Simulation summary

cubic zinc selenide (110)/cubic thorium dioxide (110) interface
functional: r2SCAN+rVV10 with HSE06 band edges
VBO (film − the substrate): 2.39 eV
CBO (film − the substrate): -1.30 eV